First-principles data

crystal  case  method  TS distance between the H and Si atoms that become bonded [Å]  TS distance between the Sn and Si atoms that become bonded [Å]  TS bond length of the Sn–H bond that is cleaved [Å]  lower limit of the transition-state imaginary frequency [1/cm]
Si(001)-(2×1), bare except at the reaction site  reaction SnH3* → SnH2* + H* (decomposition of an adsorbed fragment; the group's H moves to a surface Si atom that is three or more bonds from its site, and its Sn atom bonds to a surface Si atom that is two bonds from its site) at the two atoms of one dimer (Si-SnH3 and Si-H), 2.36 nm² surface cell  r2SCAN+rVV10  1.57  3.73  2.39  71